Computed values

GFN1-xTB (tight binding) run on In5Al3P7As [Cm], +1.5% biaxial strain in the (001) plane finished: strain energy = 2.525 meV atom⁻¹, mean biaxial stress (tension positive) = 1.090 GPa
SevenNet-l3i5 (machine-learned potential) run on zinc-blende GaSb [F-43m], -2% biaxial strain in the (001) plane finished: strain energy = 3.396 meV atom⁻¹, mean biaxial stress (tension positive) = -0.949 GPa
PET-OMAD-S (machine-learned potential) run on Ga2AlP3 [Imm2], +6.75% shear strain between [001] and [100] finished: strain energy = 16.56 meV atom⁻¹, shearing stress (τ) = 3.877 GPa
MEAM (force field) run on NiMn [R3̄m], under biaxial strain of -1.5% in the (0001) plane finished: strain energy = 5.184 meV atom⁻¹, mean biaxial stress (tension positive) = -4.917 GPa
GFN1-xTB (tight binding) run on In₆P₅Sb [Cm], uniaxial strain ε = -1% along [100] finished: strain energy = 0.370 meV atom⁻¹, applied uniaxial stress (σ > 0 for tension) = -0.430 GPa
PBE+D3(BJ) run on B1 zinc oxide, under biaxial strain of -0.8% in the (001) plane finished: strain energy = 0.903 meV atom⁻¹, mean biaxial stress (tension positive) = -1.845 GPa
DFT-PBEsol run on La₂FeCoSi₂ [P4̄m2], -2.25% equibiaxial strain in (001), other strain components zero finished: strain energy = 14.94 meV atom⁻¹, mean biaxial stress (tension positive) = -5.738 GPa
PET-MAD-S 1.6 (machine-learned potential) run on ordered Ge₀.₅Si₂.₅N₄ [Pm], under biaxial strain of -1.5% in the (010) plane finished: strain energy = 7.960 meV atom⁻¹, mean biaxial stress (tension positive) = -8.073 GPa
DFT-PBEsol run on alpha-TiO [C2/m], +2% biaxial strain in the (001) plane, other dimensions held finished: strain energy = 12.95 meV atom⁻¹, mean biaxial stress (tension positive) = 9.509 GPa
MACE-MPA-0 (machine-learned potential) run on ordered Hf₀.₅Zr₀.₅W₂ [F4̄3m], under biaxial strain of +3% in the (001) plane finished: strain energy = 31.80 meV atom⁻¹, mean biaxial stress (tension positive) = 8.852 GPa
DFT (LDA) run on Sc₃GaO₆ [R3], uniaxial strain ε = +1.2% along [11̄00] finished: strain energy = 1.036 meV atom⁻¹, applied uniaxial stress (σ > 0 for tension) = 2.715 GPa
MACE-MPA-0 (machine-learned potential) run on LaYAl₂O₆ [Imm2], under biaxial strain of +0.5% in the (001) plane finished: strain energy = 0.636 meV atom⁻¹, mean biaxial stress (tension positive) = 1.856 GPa